Simulation summary

tetragonal W3MoS12 (tungsten molybdenum sulfide) (P4); r2SCAN; hole mass (harmonic mean over directions) 1.044 m_e
Sr2SnS4 (Ama2), +1.2% biaxial strain in the (010) plane; mBJ; hole mass (harmonic mean over directions) 1.374 m_e
orthorhombic CaPbZr2O6 (calcium lead zirconium oxide) (Amm2); RPBE; hole mass (harmonic mean over directions) 0.697 m_e
rhombohedral LaYAl2O6 (lanthanum yttrium aluminum oxide) (R32), (0001) in-plane biaxial strain of -0.8%; PBE (remark: doubtful); hole mass (harmonic mean over directions) 1.671 m_e
monoclinic SnGe3Si2N8 (Pm), (001) in-plane biaxial strain of +0.5%; PBE+D3(BJ); hole mass (harmonic mean over directions) 2.474 m_e; energy relative to the unstrained cell 0.504 meV/atom; mean in-plane stress, positive in tension 1.285 GPa
orthorhombic In2Al2AsSb3 (Pmm2), (100) in-plane biaxial strain of -0.8%; PBEsol; hole mass (harmonic mean over directions) 0.090 m_e; energy relative to the unstrained cell 1.209 meV/atom; mean in-plane stress, positive in tension -0.802 GPa
In2AlAs3 (Pm), -1.2% uniaxial strain along [100]; PBEsol (remark: doubtful: the gap is so narrow that the bands may be inverted); hole mass (harmonic mean over directions) 0.069 m_e
YSc2In2N5 (Imm2), +0.5% uniaxial strain along [100]; PBE (remark: doubtful); hole mass (harmonic mean over directions) 0.571 m_e